DFT results

At the PBEsol on HSE06 geometries level, La on Hf's site next to La on Hf's site in HfO2 (space group Pca21) (charge -1, spin 1/2, about C1 symmetry, nucleus: Hf with 7 O at 2.10 to 2.15 Å, 2.13 Å from the atom with the most spin) (remark: this charge is never the stable one; the defect's images may have set the spin's place; the electron may be partly the host's own; the isotropic part lacks core polarization) shows a ¹⁷⁷Hf isotropic hyperfine parameter a_iso of -13.0 MHz and an axial part (A∥ − A_iso)/2 of the ¹⁷⁷Hf hyperfine tensor of -0.36 MHz.